According to DD-r2SCAN, Cd substituting for Zr (Cd_Zr) in monoclinic ZrO2 in P21/c, #14 (net spin 1 μB at charge +1 and 0 μB at charge 0) (remark: the same atoms are lower as another defect; the host itself traps this carrier about as well) has a transition level above valence band (+1/0) of 1.08 eV and a transition level below conduction band (+1/0) of 4.93 eV.
At the DD-r2SCAN level, the Sc-Be pair (Sc_Si–Be_Si) in 4H-SiC (in its lowest form at each charge) (remark: its two charges lie on unlike sites or axes; not checked against measurements) shows a transition level above valence band (-1/-2) of 1.20 eV, a pressure coefficient of the transition level's height above the valence band (-1/-2) of 24 meV/GPa and a pressure coefficient of the transition level's depth below the conduction band (-1/-2) of -21 meV/GPa.
At the HSE level, the As-Al pair (As_Si–Al_Si) in alpha-quartz SiO2 (in its lowest form at each charge) (remark: its two charges lie on unlike sites or axes; not checked against measurements) shows a transition level above valence band (+1/0) of 0.43 eV, a pressure coefficient of the transition level's height above the valence band (+1/0) of 8 meV/GPa and a pressure coefficient of the transition level's depth below the conduction band (+1/0) of 97 meV/GPa.
At the DD-RSH-CAM level, Pb substituting for Be (Pb_Be) in bromellite (BeO) (remark: spin-orbit coupling matters here, and is left out; the host's gap may be too wide) shows a transition level above valence band (-1/-2) of 9.59 eV and a transition level below conduction band (-1/-2) of 2.07 eV.
At the r²SCAN level, Sb substituting for Ga (Sb_Ga) in GaAs (in its lowest form at each charge) shows a transition level above valence band (+1/0) of 0.84 eV, a pressure coefficient of the transition level's height above the valence band (+1/0) of 18 meV/GPa and a pressure coefficient of the transition level's depth below the conduction band (+1/0) of 92 meV/GPa.
At the DD-r2SCAN level, the Na-Ag pair (Na_Zn–Ag_Zn) in ZnO (in its lowest form at each charge) (remark: the pair may not be bound; not checked against measurements) shows a transition level above valence band (-1/-2) of 2.26 eV, a pressure coefficient of the transition level's height above the valence band (-1/-2) of 6 meV/GPa and a pressure coefficient of the transition level's depth below the conduction band (-1/-2) of 10 meV/GPa.
According to r2SCAN with HSE06 band edges, Ta substituting for Al (Ta_Al) in ordered Ga0.75Al0.25P in P-43m, #215 (an ordered alloy) (remark: spin-orbit coupling matters here, and is left out; less sure for a partly filled d or f shell; a charge may not be stable) has a transition level above valence band (0/-1) of 2.22 eV and a transition level below conduction band (0/-1) of 0.07 eV.
According to G0W0@r2SCAN + r2SCAN relaxation energies, Cu substituting for Ga (Cu_Ga) in ordered Ga0.25Al0.75P in P-43m, #215 (an ordered alloy) (remark: less sure for a partly filled d or f shell; not converged with the cell's size; not checked against measurements) has a transition level above valence band (-1/-2) of 1.43 eV.
According to HSE, P substituting for O (P_O) in cubic Dy2O3 (remark: an unsure finite-size correction; the host's gap may be too narrow; not checked against measurements; 4f levels left out) has a transition level above valence band (+7/+5) of 1.13 eV and a transition level below conduction band (+7/+5) of 4.33 eV.
According to r²SCAN, the H-Sc pair (H_i–Sc_Hf) in ordered Hf0.5Zr0.5O2 in Pc, #7 (an ordered alloy, in its lowest form at each charge) (remark: not checked against measurements) has a transition level above valence band (0/-2) of 3.40 eV, a pressure coefficient of the transition level's height above the valence band (0/-2) of 8 meV/GPa and a pressure coefficient of the transition level's depth below the conduction band (0/-2) of 5 meV/GPa.
According to HSE, Mn substituting for B (Mn_B) in Al7BN8 in Cm, #8 (an ordered alloy) (remark: less sure for a partly filled d or f shell; the host's gap may be too narrow; this method missed its lab check) has a transition level above valence band (+2/+1) of 0.36 eV, a transition level below conduction band (+2/+1) of 4.68 eV, a transition level above valence band (+1/0) of 0.84 eV, a transition level below conduction band (+1/0) of 4.20 eV, a transition level above valence band (0/-1) of 1.86 eV and a transition level below conduction band (0/-1) of 3.19 eV.
At the DD-r2SCAN level, a vacancy of Al in θ-Al2O3 in C2/m (on the Al site with 4 O neighbours at a mean 1.77 Å, net spin 2 μB at charge +1 and 3 μB at charge 0) (remark: the spin is unsure) shows a transition level above valence band (+1/0) of 1.69 eV and a transition level below conduction band (+1/0) of 6.96 eV.
Experimentally, InSb (F-43m) has a defect level above the valence band of 10 meV (for Cd, acceptor, approximate value). Experimentally, InSb (zincblende, F-43m) has a defect level above the valence band of 9.86 meV (for Cd, acceptor). According to DD-RSH-CAM + a hydrogenic model with r2SCAN's band mass, Cd substituting for In (Cd_In) in InSb (remark: an unsure finite-size correction; spin-orbit coupling matters here, and is left out; this method missed its lab check) has a transition level above valence band (0/-1) of 0.02 eV and a transition level below conduction band (0/-1) of 0.42 eV.
According to r2SCAN+rVV10 with HSE06 band edges, Ag on In's site in In3AlAs4 in P-43m (an ordered alloy) (remark: spin-orbit coupling matters here, and is left out; less sure for a partly filled d or f shell; a charge may not be stable) has a transition level above valence band (-1/-2) of 0.84 eV and a transition level below conduction band (-1/-2) of 0.20 eV.
At the r2SCAN with HSE06 band edges + a hydrogenic model with r2SCAN's band mass level, interstitial K in cubic SrTiO3 in Pm-3m (remark: a lower state may be missing; the host's gap is unsure) shows a transition level above valence band (+1/0) of 3.33 eV and a transition level below conduction band (+1/0) of 0.00 eV.
At the r2SCAN+rVV10 level, silicon atom replacing sulfur in a free-standing 1T-ZrS2 monolayer (remark: depends on the cell's size; such values missed their lab check) shows a transition level above valence band (+1/0) of 1.36 eV, a transition level below conduction band (+1/0) of 0.17 eV and a transition level relative to the vacuum level (+1/0) of -5.44 eV.
At the HSE level, I substituting for Sb (I_Sb) in AlSb (remark: spin-orbit coupling matters here, and is left out; a charge may not be stable) shows a transition level above valence band (0/-2) of 1.75 eV and a transition level below conduction band (0/-2) of 0.00 eV.
At the r2SCAN with HSE06 band edges level, Ba substituting for Zn (Ba_Zn) in zinc blende ZnS (remark: the host's gap may be too narrow) shows a transition level above valence band (+1/0) of 0.35 eV and a transition level below conduction band (+1/0) of 3.03 eV.
At the DD-r2SCAN level, the Mn-Au pair (Mn_i–Au_Si) in Si (net spin 3 μB at charge +1 and 4 μB at charge 0) (remark: may be a broken-symmetry spin state) shows a transition level above valence band (+1/0) of 0.47 eV and a transition level below conduction band (+1/0) of 0.68 eV.
At the DD-r2SCAN level, interstitial O in hexagonal La2O3 in P-3m1 (net spin 0 μB at charge +2 and 1 μB at charge +1, in a metastable form at charge +1) (remark: one charge is never the lowest (negative U)) shows a transition level above valence band (+2/+1) of 1.56 eV and a transition level below conduction band (+2/+1) of 4.48 eV.
According to DD-RSH-CAM, Ga substituting for Ti (Ga_Ti) in rhombohedral BaTiO3 (remark: this method missed its lab check) has a transition level above valence band (+1/-1) of 1.45 eV and a transition level below conduction band (+1/-1) of 3.74 eV.
At the DD-r2SCAN level, P substituting for Si (P_Si) in ZrSiO4 in I41/amd, #141 (net spin 1 μB at charge -2 and 0 μB at charge -3, in a metastable form at charge -3) (remark: one charge is never the lowest (negative U)) shows a transition level above valence band (-2/-3) of 7.01 eV and a transition level below conduction band (-2/-3) of 0.67 eV.
At the r²SCAN level, Pt substituting for Al (Pt_Al) in AlN (net spin 2 μB at charge +1 and 3 μB at charge 0) (remark: this method missed its lab check) shows a transition level above valence band (+1/0) of 1.18 eV and a transition level below conduction band (+1/0) of 3.72 eV.
According to r²SCAN, the H-vacancy pair (H_i–Va_Si) in beta-Si3N4 (net spin 0 μB at charge +1 and 1 μB at charge 0, in a metastable form at charge 0) (remark: the same atoms are lower as another defect; the spin is unsure; this method missed its lab check) has a transition level above valence band (+1/0) of 0.99 eV and a transition level below conduction band (+1/0) of 4.00 eV.